Relaxed structures from a DFT study of interstitial O near the interface of amorphous HfO2 on monolayer WSe2

They can include metastable forms and reference structures, such as a clean host or a free molecule. Learned potentials proposed many of the starting structures, and made any amorphous part.

A periodic cell (H16Hf100O209Se64W32), relaxed in HSE06+D3(BJ):
421
Lattice="13.1978 11.4296 0 -13.1978 11.4296 0 0 0 20.1295" pbc="T T T"
Se -2.931 3.502 1.593
Se 0.334 3.491 1.609
Se 3.598 3.47 1.634
Se 5.23 6.331 1.574
Se -4.608 6.388 1.587
Se -1.304 6.36 1.597
Se 1.965 6.364 1.628
Se -6.245 9.245 1.603
Se -2.947 9.235 1.599
Se 0.322 9.228 1.611
Se 10.267 9.235 1.603
Se -9.588 9.259 1.637
Se 3.562 9.264 1.616
Se -11.228 12.071 1.644
Se -7.931 12.094 1.628
Se -4.592 12.078 1.576
Se -1.298 12.081 1.61
Se 5.245 12.124 1.625
Se 8.616 12.099 1.578
Se 11.898 12.082 1.626
Se -6.274 14.927 1.577
Se -2.923 14.921 1.58
Se 0.346 14.928 1.609
Se 3.606 14.927 1.646
Se 6.926 14.938 1.592
Se -4.599 17.801 1.575
Se -1.293 17.794 1.596
Se 1.982 17.804 1.63
Se 5.25 17.802 1.6
Se 0.347 20.658 1.617
Se 6.942 9.24 1.67
Se 1.968 12.079 1.651
W -2.955 5.413 3.235
W 5.18 8.235 3.212
W -7.918 8.29 3.24
W -4.603 8.291 3.244
W -6.244 11.149 3.245
W 6.94 11.233 3.243
W -4.594 13.986 3.219
W 8.605 13.993 3.237
W -6.273 16.849 3.21
W -2.951 16.826 3.226
W 6.928 16.857 3.223
W 1.963 2.541 3.297
W -1.316 2.557 3.275
W 0.307 5.397 3.26
W 3.619 5.387 3.258
W 8.657 8.242 3.257
W -1.318 8.262 3.258
W 1.959 8.286 3.276
W -9.57 11.137 3.299
W -2.956 11.137 3.255
W 0.32 11.119 3.291
W 3.626 11.131 3.3
W 10.234 11.134 3.266
W -7.917 13.999 3.263
W -1.308 13.982 3.265
W 1.969 13.983 3.302
W 5.275 14.013 3.279
W 0.324 16.834 3.261
W 3.626 16.844 3.271
W -1.301 19.699 3.261
W 1.985 19.712 3.282
W 0.331 22.548 3.296
Se 6.874 9.232 4.684
Se -2.971 3.528 4.907
Se 0.313 3.515 4.935
Se 3.623 3.498 4.931
Se 5.278 6.345 4.875
Se -4.614 6.368 4.869
Se -1.332 6.36 4.918
Se 1.946 6.352 4.884
Se -9.547 9.22 4.935
Se -6.261 9.241 4.89
Se -2.962 9.231 4.911
Se 0.309 9.212 4.939
Se 3.608 9.208 4.935
Se 10.268 9.232 4.923
Se -7.879 12.102 4.922
Se -4.601 12.102 4.9
Se -1.327 12.087 4.931
Se 5.296 12.122 4.938
Se 8.603 12.114 4.918
Se 11.875 12.086 4.936
Se -2.969 14.937 4.894
Se 0.313 14.949 4.932
Se -6.23 14.95 4.863
Se 3.621 14.953 4.941
Se 6.968 14.968 4.88
Se -4.606 17.748 4.869
Se -1.325 17.785 4.911
Se 1.959 17.794 4.903
Se 5.295 17.813 4.884
Se 0.335 20.641 4.942
Se -11.223 12.07 4.959
Se 1.968 12.07 4.953
O 6.581 9.327 6.36
H 2.849 5.987 6.94
H -4.323 18.95 6.932
H 2.818 17.425 7.048
H -4.839 7.477 7.079
H 0.301 0.339 7.598
H -5.964 5.763 7.605
O 3.501 6.326 7.564
H 0.242 11.809 7.59
O 5.619 14.759 7.608
O -7.543 14.992 7.58
O 3.524 17.699 7.646
O 8.657 8.074 7.687
O 0.927 2.119 7.752
O -2.279 2.502 7.801
O -0.089 10.919 7.775
O 0.942 13.544 7.75
O -2.251 13.951 7.83
O 0.01 22.289 7.759
O -4.916 8.023 7.867
H -6.036 17.613 7.883
O 6.322 6.628 8.031
O -6.718 6.141 8.06
Hf 6.014 12.928 8.12
O -10.563 9.523 8.213
O 2.493 9.53 8.188
O 3.998 12.338 8.242
O -9.221 12.492 8.174
Hf -7.206 13.136 8.157
Hf 6.629 8.713 8.287
O 8.03 12.665 8.362
O -5.182 12.791 8.409
O -0.211 5.028 8.455
O 0.882 7.665 8.5
O -0.123 16.462 8.481
Hf -0.572 3.142 8.603
Hf 4.872 5.036 8.625
Hf -0.549 14.591 8.62
Hf 4.842 16.266 8.603
O 1.016 19.077 8.588
O 6.102 10.763 8.656
O -7.151 11.084 8.705
O -2.659 6.357 8.944
O -1.403 8.605 8.855
O -1.346 20.007 8.908
O 4.731 8.648 8.97
O -8.268 8.801 8.951
Hf 2.395 13.384 9.047
O -2.634 17.768 8.977
O 3.178 3.95 9.097
Hf 2.829 7.611 9.054
Hf 0.462 9.636 9.101
Hf -10.806 13.446 9.058
O 3.108 15.342 9.102
Hf 3.002 19.112 9.099
Hf 0.563 21.048 9.126
Hf 3.891 10.517 9.239
Hf -9.176 10.659 9.172
Hf -6.614 7.81 9.322
Hf -3.325 8.225 9.268
Hf 9.868 13.44 9.34
Hf -3.358 13.467 9.343
Hf -3.287 19.63 9.37
Hf -0.608 6.67 9.504
Hf -0.589 18.113 9.49
O 8.632 15.12 9.599
O -4.508 15.174 9.638
O 8.016 9.232 9.719
O -3.436 11.23 9.718
O 9.78 11.242 9.764
O -5.169 9.248 9.854
Hf -5.489 11.301 9.883
O 2.083 11.543 9.889
O -11.072 11.559 9.867
O 4.707 18.013 9.889
Hf 7.736 11.32 9.961
O 4.16 6.386 10.091
O 6.062 13.058 10.07
O -7.295 13.422 10.072
O -1.458 1.352 10.21
O 0.81 2.964 10.199
O 0.809 14.288 10.221
O -7.088 16.285 10.204
O -1.981 3.644 10.302
O -1.556 12.78 10.298
O -1.913 15.099 10.314
O 5.863 15.934 10.282
Hf -3.397 5.15 10.544
O 1.695 6.276 10.556
O 2.184 9.113 10.588
Hf -3.333 16.604 10.618
O 2.119 17.698 10.596
O 2.231 20.543 10.626
O -4.494 6.995 10.655
O -0.27 10.585 10.906
O -4.25 18.477 10.89
O -0.214 21.978 10.917
Hf 2.34 4.36 11.033
O -0.119 8.003 11.121
O 3.265 13.728 11.072
O -9.99 13.76 11.085
Hf 7.186 14.631 11.09
Hf -6.03 14.739 11.061
Hf 2.303 15.691 11.06
O -0.007 19.348 11.121
O -2.781 8.973 11.168
O 4.444 10.744 11.23
O -8.748 10.807 11.205
O -4.809 12.86 11.156
O 8.46 12.862 11.183
O -2.723 20.472 11.237
O -1.748 6.095 11.318
Hf -2.177 11.113 11.341
Hf 11.088 11.141 11.331
O -1.624 17.516 11.32
O -6.818 7.887 11.433
O 6.375 7.888 11.708
O -6.11 10.52 11.716
O 7.14 10.493 11.744
Hf -0.589 2.649 11.769
Hf 5.293 6.133 11.761
Hf -11.586 10.981 11.82
Hf 1.542 11.009 11.824
Hf -0.653 14.045 11.785
Hf 5.245 17.468 11.839
Hf -4.767 8.732 12.025
O -4.434 4.277 12.077
Hf 1.713 7.739 12.081
Hf 8.416 8.705 12.114
O -4.393 15.713 12.115
Hf 1.784 19.151 12.105
Hf -8.733 12.746 12.236
Hf 4.49 12.673 12.245
O 3.762 4.849 12.311
O 0.794 15.678 12.332
O 3.75 16.242 12.306
O 0.857 4.232 12.373
O 3.873 19.264 12.393
O 3.747 7.894 12.499
O 0.743 1.261 12.628
Hf -1.521 7.634 12.62
Hf -7.898 9.395 12.585
Hf 5.279 9.362 12.625
O 0.728 12.704 12.644
O 6.354 13.422 12.606
O -6.865 13.463 12.593
O -6.881 15.96 12.623
Hf -1.486 19.079 12.621
O 11.279 12.696 12.684
O 6.325 15.936 12.664
O -1.938 12.639 12.78
O -3.797 10.654 12.892
O 9.431 10.668 12.956
O 1.304 9.497 13.145
Hf -5.54 11.98 13.143
O -10.211 11.662 13.162
O 2.963 11.654 13.152
Hf 7.703 11.931 13.216
O 1.408 20.887 13.164
O -1.422 3.712 13.311
O -1.477 15.131 13.305
O 0.453 7.004 13.494
O -3.463 8.031 13.476
O 0.477 18.415 13.504
O -6.057 8.876 13.634
O -7.604 11.291 13.593
O 5.597 11.281 13.611
O -3.427 19.526 13.57
O -1.283 9.463 13.683
O -1.183 20.856 13.733
O 7.203 8.998 13.798
O 8.668 13.642 13.882
O -4.577 13.663 13.886
O -9.474 13.945 13.857
O 3.742 13.927 13.858
Hf -5.308 15.631 13.938
O 5.247 6.375 14.015
Hf 7.911 15.599 13.953
O 5.292 17.796 14
Hf 0.018 5.025 14.12
O -5.154 6.179 14.12
O -1.747 6.19 14.124
Hf -0.041 16.457 14.085
O -5.172 17.646 14.128
O -1.781 17.638 14.1
Hf -2.581 2.359 14.269
Hf 4.401 4.373 14.306
Hf -2.637 13.803 14.303
Hf -11.259 13 14.381
Hf 1.945 13.013 14.381
Hf 4.434 15.761 14.354
O 2.78 5.539 14.605
O -8.346 8.994 14.615
O 2.848 16.971 14.609
O 4.823 9.007 14.661
O 0.681 3.099 14.817
Hf 10.348 9.944 14.791
Hf -2.936 10.016 14.774
O 0.68 14.536 14.779
Hf 0.365 9.446 15.035
Hf -6.507 7.511 15.063
Hf 6.639 7.528 15.055
O -5.475 11.309 15.105
O -6.896 15.337 15.105
O 6.336 15.327 15.149
Hf 0.439 20.79 15.109
O -3.545 4.24 15.181
Hf -3.414 6.475 15.171
Hf 3.524 7.265 15.213
O 7.684 11.431 15.191
O 10.487 11.983 15.196
O -3.543 15.699 15.178
Hf -3.436 17.915 15.201
Hf 3.591 18.685 15.25
O -11.895 11.255 15.372
O 1.297 11.264 15.366
O -2.981 12.056 15.354
Hf -7.536 10.724 15.528
Hf 5.644 10.753 15.562
O 2.023 8.534 15.727
O 2.229 20.062 15.756
O -3.014 8.347 15.934
O -1.233 10.335 16.007
O -2.926 19.72 16.032
O -1.677 2.587 16.135
O -0.05 5.171 16.148
O -1.681 14.002 16.138
O -0.081 16.574 16.089
O -1.175 21.625 16.139
O 2.327 2.077 16.418
O -5.204 6.84 16.447
O -7.922 7.042 16.398
O 5.207 7.085 16.394
O 2.308 13.521 16.413
O 4.284 3.955 16.494
O 7.958 6.937 16.452
O 4.288 15.362 16.49
O -6.492 9.332 16.576
O -7.078 12.566 16.624
O 6.63 9.397 16.673
O 6.079 12.573 16.722
O -0.016 19.285 16.669
O -9.128 11.071 16.786
O 4.029 11.094 16.808
Hf 0.266 3.204 16.881
O -0.335 8.005 16.864
Hf -4.848 12.197 16.92
O -5.027 14.272 16.894
Hf 0.254 14.642 16.851
O 8.149 14.278 16.97
O -2.97 5.823 17.115
O 2.961 6.592 17.061
O 9.595 10.622 17.071
Hf 11.446 11.975 17.088
Hf 8.273 12.197 17.055
Hf -6.971 14.795 17.057
Hf 6.221 14.823 17.121
O 3.035 18.007 17.085
O -3.543 10.587 17.222
Hf -1.783 11.987 17.175
O -3.08 17.263 17.168
Hf -3.08 3.703 17.285
Hf -11.213 11.577 17.341
Hf 1.959 11.598 17.35
Hf -3.075 15.157 17.313
O 0.123 1.167 17.554
O 0.116 12.615 17.573
Hf 1.678 7.99 17.8
Hf -2.349 8.883 17.797
Hf -0.728 17.618 17.832
Hf 1.775 19.435 17.805
Hf -0.813 6.105 17.919
Hf -2.58 20.392 17.905
Hf 3.252 3.1 18.023
O -3.199 13.109 18.03
O 9.997 13.063 17.975
Hf 3.228 14.564 18.031
O -6.724 16.562 18.024
O -1.257 15.58 18.137
O 6.491 16.559 18.098
O -1.27 4.082 18.182
Hf 4.72 6.452 18.197
O 1.407 9.953 18.233
Hf 4.794 17.904 18.236
O 1.414 21.378 18.235
O 1.458 3.742 18.339
Hf -4.985 6.43 18.323
O 1.442 15.223 18.302
Hf -5.058 17.825 18.3
Hf -8.079 11.918 18.39
Hf 5.055 11.945 18.441
Hf -6.071 9.423 18.515
O -5.853 11.471 18.518
O -4.295 8.359 18.62
Hf 6.968 9.399 18.61
O 7.305 11.45 18.639
O -7.947 13.988 18.65
O 8.806 8.385 18.711
O -1.376 10.506 18.703
O -10.051 12.546 18.739
O 5.211 14.009 18.697
H -0.421 10.369 18.835
O 11.656 10.578 18.758
O 3.095 12.582 18.754
O 0.821 6.607 18.878
O -6.69 7.495 18.919
O 6.419 7.456 18.946
O 3.587 8.05 18.94
O 0.856 18.062 18.871
O -1.813 18.913 18.866
H -0.605 21.839 18.94
O -4.149 4.581 18.968
O -1.909 7.388 18.96
O -4.214 15.986 18.979
O 3.687 19.511 18.953
O 3.641 4.939 19.134
O 3.659 16.391 19.139
H 2.716 5.234 19.216
H -8.999 8.908 19.158
H 4.064 8.882 19.173
O -7.881 10.092 19.168
O 5.198 10.111 19.238
H 2.745 16.72 19.206
H -4.763 15.391 19.496
H 8.49 15.434 19.495

A periodic cell (H16Hf100O209Se64W32, charge -1, net moment 1 μB), relaxed in HSE06+D3(BJ):
421
Lattice="13.1978 11.4296 0 -13.1978 11.4296 0 0 0 20.1295" pbc="T T T"
Se -4.514 17.761 1.531
Se 3.692 3.449 1.618
Se -2.856 3.467 1.577
Se 0.422 3.463 1.586
Se -1.223 6.331 1.581
Se 2.056 6.339 1.607
Se 5.325 6.325 1.566
Se -4.533 6.355 1.58
Se -9.5 9.226 1.641
Se -6.17 9.214 1.597
Se -2.865 9.203 1.59
Se 0.412 9.202 1.601
Se 3.678 9.235 1.62
Se 7.034 9.217 1.58
Se 10.368 9.209 1.551
Se -11.135 12.04 1.63
Se -4.51 12.044 1.567
Se -1.211 12.049 1.604
Se 2.057 12.045 1.648
Se -7.849 12.066 1.621
Se 5.343 12.076 1.635
Se 8.685 12.056 1.57
Se 11.989 12.052 1.591
Se -6.189 14.892 1.559
Se -2.84 14.881 1.56
Se 0.437 14.89 1.606
Se 7.005 14.9 1.59
Se -1.188 17.744 1.581
Se 2.075 17.766 1.635
Se 5.33 17.763 1.605
Se 0.446 20.624 1.597
Se 3.695 14.887 1.65
W -1.228 2.522 3.247
W -6.186 5.388 3.224
W -2.873 5.38 3.22
W 0.395 5.368 3.236
W 3.71 5.368 3.238
W -1.231 8.231 3.245
W 5.346 8.244 3.206
W 8.718 8.234 3.167
W -7.834 8.255 3.241
W -4.521 8.259 3.235
W -6.161 11.121 3.239
W -2.873 11.104 3.246
W 7.033 11.121 3.238
W 10.328 11.101 3.23
W -4.513 13.957 3.206
W 8.683 13.955 3.227
W -6.183 16.817 3.184
W -2.862 16.797 3.193
W -1.211 19.659 3.224
W 2.052 2.516 3.276
W 2.054 8.254 3.257
W -12.783 11.089 3.272
W -9.484 11.109 3.295
W 0.408 11.089 3.285
W 3.711 11.099 3.299
W 2.054 13.943 3.302
W -7.829 13.973 3.252
W -1.226 13.95 3.254
W 5.368 13.974 3.28
W 0.411 16.795 3.258
W 3.712 16.804 3.276
W 2.071 19.681 3.278
Se 5.381 6.334 4.849
Se 7.014 9.179 4.806
Se -4.518 17.754 4.817
Se -2.882 3.487 4.886
Se 0.397 3.487 4.908
Se 3.709 3.48 4.911
Se -4.526 6.336 4.863
Se -1.244 6.326 4.898
Se 2.036 6.324 4.859
Se -9.465 9.191 4.932
Se -6.175 9.212 4.883
Se -2.875 9.197 4.9
Se 0.404 9.177 4.925
Se 3.717 9.165 4.911
Se 10.334 9.186 4.863
Se -11.146 12.046 4.941
Se -7.795 12.08 4.916
Se -4.516 12.075 4.889
Se -1.245 12.057 4.92
Se 5.4 12.066 4.928
Se 8.692 12.056 4.892
Se 11.956 12.052 4.907
Se -6.143 14.931 4.852
Se -2.89 14.92 4.874
Se 0.393 14.911 4.928
Se 3.708 14.907 4.941
Se 7.056 14.924 4.883
Se -1.25 17.758 4.887
Se 2.038 17.761 4.897
Se 5.382 17.776 4.886
Se 0.404 20.612 4.919
Se 2.054 12.032 4.956
O 6.202 9.41 6.576
H 2.896 6.107 6.875
H 8.785 7.634 6.888
H 2.867 17.425 6.981
H -4.858 7.485 7.095
H 0.265 0.357 7.573
H -5.967 5.751 7.638
O 3.491 6.372 7.589
H 0.218 11.818 7.603
O 5.61 14.753 7.633
O -7.56 15.001 7.597
O 3.535 17.685 7.63
O 0.894 2.163 7.738
O 8.581 8.152 7.672
O -0.018 22.307 7.736
O -0.122 10.935 7.804
O 0.917 13.547 7.779
O -2.279 13.954 7.839
O -2.292 2.48 7.85
H 7.139 6.206 7.914
O -4.943 8.029 7.884
O -6.725 6.133 8.083
O 6.289 6.626 8.069
O -9.237 12.511 8.147
O -10.578 9.521 8.15
O 2.456 9.545 8.228
Hf 5.983 12.915 8.16
Hf -7.228 13.147 8.164
Hf 6.54 8.728 8.35
O 3.961 12.346 8.274
O 8.001 12.652 8.405
O -5.211 12.796 8.419
O -0.25 5.065 8.462
O 0.841 7.692 8.529
O -0.167 16.46 8.473
Hf -0.596 3.183 8.616
Hf 4.853 5.059 8.62
Hf -0.58 14.588 8.636
Hf 4.827 16.261 8.614
O 0.991 19.076 8.555
O -7.176 11.092 8.704
O 6.038 10.79 8.824
O -1.441 8.627 8.893
O -8.287 8.805 8.912
O -2.678 17.784 8.94
O -1.377 20.024 8.866
Hf 2.37 2.051 9.02
O -2.696 6.376 8.97
Hf 2.981 19.116 9.047
O 3.145 3.968 9.09
Hf 2.788 7.621 9.086
O 4.66 8.653 9.106
Hf 0.436 9.66 9.133
Hf -9.203 10.661 9.124
Hf 2.371 13.393 9.074
O 3.092 15.347 9.126
Hf 0.539 21.055 9.091
Hf -6.647 7.811 9.329
Hf -3.36 8.242 9.294
Hf 3.85 10.528 9.297
Hf -3.324 19.654 9.337
Hf 9.857 13.438 9.396
Hf -3.385 13.471 9.351
Hf -0.631 18.128 9.447
Hf -0.643 6.697 9.534
O 8.606 15.12 9.631
O -4.542 15.179 9.625
O -3.464 11.23 9.722
O 8.033 9.262 9.767
O 9.785 11.267 9.828
O -11.096 11.57 9.775
O -5.208 9.256 9.87
Hf -5.518 11.306 9.889
O 2.037 11.563 9.93
O 4.674 18.031 9.888
Hf 7.73 11.324 10.001
O 4.096 6.347 10.111
O 6.013 13.122 10.102
O -7.331 13.408 10.098
O 0.781 2.973 10.199
O 0.778 14.316 10.247
O -7.118 16.285 10.212
O -1.493 1.361 10.313
O -2.005 3.659 10.317
O -1.579 12.795 10.302
O -1.948 15.11 10.329
O 5.839 15.972 10.309
Hf -3.429 5.163 10.563
O 1.639 6.295 10.579
O 2.13 9.137 10.629
Hf -3.37 16.621 10.585
O 2.097 17.707 10.579
O 2.23 20.552 10.559
O -4.532 7.009 10.684
O -0.307 10.603 10.95
O -4.288 18.478 10.861
O -0.188 22.001 10.884
Hf 2.319 4.385 11.027
O -10.03 13.748 11.066
O 3.226 13.743 11.107
Hf 7.144 14.643 11.111
Hf -6.049 14.751 11.064
Hf 2.272 15.702 11.08
O -0.035 19.368 11.073
O -0.163 8.022 11.158
O -2.827 8.983 11.2
O -8.809 10.817 11.178
O -4.825 12.867 11.157
O 8.418 12.878 11.225
O -2.736 20.462 11.208
O -1.785 6.109 11.343
O 4.377 10.764 11.295
O -1.658 17.538 11.28
O -6.867 7.907 11.442
Hf -2.212 11.136 11.352
Hf 11.104 11.105 11.391
O 6.34 7.899 11.671
O -6.147 10.535 11.725
Hf -11.541 11.07 11.727
Hf -0.613 2.647 11.794
Hf 5.267 6.144 11.761
O 7.09 10.504 11.77
Hf -0.676 14.081 11.808
Hf 5.203 17.481 11.847
Hf 1.507 11.024 11.868
Hf -4.82 8.745 12.047
Hf 1.753 19.165 12.034
O -4.472 4.304 12.097
Hf 1.673 7.758 12.115
Hf 8.386 8.701 12.083
O -4.412 15.723 12.098
Hf -8.718 12.771 12.193
O 3.741 4.846 12.313
Hf 4.451 12.686 12.284
O 3.707 16.266 12.332
O 0.826 4.246 12.37
O 0.773 15.72 12.365
O 3.823 19.281 12.384
O 3.716 7.896 12.507
O 0.758 1.287 12.6
Hf -1.573 7.658 12.642
Hf -7.963 9.411 12.59
Hf 5.258 9.36 12.64
O 6.313 13.437 12.64
O -6.864 13.485 12.602
O -6.903 15.971 12.633
Hf -1.513 19.082 12.589
O 0.691 12.734 12.685
O 6.277 15.952 12.692
O 11.31 12.642 12.801
O -1.975 12.671 12.775
O -3.829 10.668 12.907
O 9.405 10.681 12.946
O -10.203 11.707 13.128
O 1.426 20.971 13.069
O 1.271 9.504 13.182
O 2.92 11.678 13.202
Hf 7.662 11.939 13.224
Hf -5.552 11.992 13.151
O -1.478 3.711 13.315
O -1.454 15.145 13.364
O 0.409 7.008 13.519
O -3.526 8.063 13.514
O 0.472 18.474 13.48
O -3.426 19.528 13.532
O -7.629 11.308 13.586
O 5.569 11.288 13.643
O -1.229 20.949 13.571
O -6.148 8.882 13.653
O -1.317 9.462 13.726
O 7.181 8.969 13.772
O -9.442 13.974 13.831
O -4.591 13.672 13.89
O 8.625 13.656 13.882
O 3.708 13.95 13.887
Hf -5.305 15.652 13.934
O 5.26 6.402 14.001
Hf 7.878 15.61 13.964
O 5.212 17.813 14.015
Hf -0.048 5.033 14.105
O -5.212 6.193 14.139
O -1.811 6.202 14.129
O -5.149 17.662 14.112
O -1.759 17.653 14.096
Hf -0.014 16.499 14.158
Hf -2.629 2.355 14.302
Hf 4.432 4.401 14.302
Hf -11.221 13.073 14.343
Hf -2.65 13.816 14.314
Hf 1.913 13.027 14.422
Hf 4.403 15.777 14.382
O 2.812 5.55 14.618
O -8.474 9.026 14.624
O 2.775 16.964 14.642
O 4.811 9.005 14.675
O 0.67 3.12 14.795
Hf -2.979 10.015 14.807
Hf 10.329 9.989 14.764
O 0.691 14.592 14.84
Hf 0.463 21.001 14.87
Hf -6.582 7.512 15.083
Hf 6.663 7.527 15.079
Hf 0.336 9.431 15.082
O -5.487 11.292 15.102
O -6.874 15.382 15.126
O -3.573 4.246 15.191
Hf -3.468 6.48 15.195
Hf 3.535 7.274 15.229
O 7.683 11.361 15.185
O 6.307 15.339 15.165
O -3.553 15.697 15.171
Hf -3.416 17.929 15.195
O -11.806 11.304 15.309
O 10.222 12.036 15.349
Hf 3.47 18.692 15.266
O 1.263 11.268 15.399
O -2.987 12.062 15.356
Hf -7.562 10.729 15.517
Hf 5.644 10.73 15.582
O 2.029 8.542 15.744
O 1.896 19.914 15.741
O -1.13 21.798 15.9
O -3.026 8.332 15.961
O -1.266 10.322 16.045
O -2.947 19.771 15.975
O -1.679 2.569 16.13
O -0.081 5.175 16.127
O -1.687 14.002 16.145
O -0.12 16.627 16.193
O 2.332 2.098 16.394
O -8.026 7.045 16.396
O 5.223 7.047 16.394
O 2.302 13.515 16.445
O 4.294 3.95 16.485
O -5.264 6.855 16.459
O 4.272 15.366 16.513
O -5.212 18.296 16.452
O -6.547 9.316 16.567
O 6.663 9.341 16.64
O -7.093 12.553 16.615
O 6.085 12.562 16.703
O -0.318 8.002 16.845
O -9.15 11.069 16.781
O 4.027 11.076 16.823
Hf 0.258 3.208 16.859
Hf -4.87 12.188 16.918
O -5.037 14.263 16.892
Hf 0.238 14.656 16.9
Hf 8.363 12.163 16.997
O 8.159 14.242 16.954
O -3.03 5.823 17.138
O 2.979 6.602 17.08
Hf 11.439 11.944 17.147
Hf -6.967 14.83 17.077
Hf 6.226 14.798 17.125
O -3.008 17.245 17.14
O 2.927 18.054 17.107
O -0.45 19.378 17.122
O -3.583 10.571 17.194
O 9.718 10.566 17.227
Hf -1.787 11.99 17.18
Hf -3.086 3.697 17.304
Hf -11.202 11.604 17.33
Hf -3.102 15.134 17.303
Hf 1.962 11.591 17.372
O 0.14 1.169 17.533
O 0.104 12.617 17.592
Hf 1.696 7.996 17.813
Hf -2.398 8.888 17.82
Hf -0.812 6.125 17.903
Hf 1.603 19.418 17.854
Hf -2.362 20.243 17.881
Hf 3.253 3.122 18.012
O -3.227 13.084 18.024
O 10.029 13.082 18.024
Hf 3.23 14.549 18.057
O -6.719 16.562 18.063
O 6.453 16.56 18.086
Hf -0.846 17.513 18.069
O -1.27 4.097 18.165
Hf 4.752 6.47 18.218
O -1.301 15.47 18.219
Hf 4.725 17.919 18.242
O 1.411 21.396 18.223
O 1.455 3.76 18.308
Hf -5.032 6.408 18.327
O 1.391 9.952 18.25
O 1.438 15.205 18.346
Hf -5.005 17.851 18.33
Hf -8.083 11.924 18.384
Hf 5.086 11.929 18.439
Hf -6.119 9.408 18.515
O -5.875 11.456 18.514
O -4.335 8.347 18.633
O 8.85 8.362 18.641
Hf 7.061 9.401 18.583
O 7.348 11.443 18.577
O -7.949 13.988 18.647
O -1.424 10.514 18.724
O 11.875 10.455 18.659
O -10.06 12.563 18.723
O 5.219 14.002 18.702
O 3.114 12.567 18.768
H -0.359 21.751 18.753
O 0.816 6.607 18.869
O -6.75 7.489 18.914
O 6.458 7.468 18.934
O 3.612 8.076 18.937
H -0.473 10.375 18.873
O -4.187 4.558 18.97
O -1.913 7.392 18.954
O -4.198 15.976 18.962
O 0.824 18.016 18.982
O 3.581 19.511 18.957
O 3.651 4.947 19.128
O 3.631 16.396 19.144
O -2.051 18.711 19.084
H 2.731 5.254 19.21
H -9.118 8.908 19.167
H 4.106 8.904 19.163
O -7.916 10.092 19.157
O 5.256 10.1 19.204
H 2.71 16.706 19.23
H -4.751 15.398 19.496
H 8.48 15.406 19.52
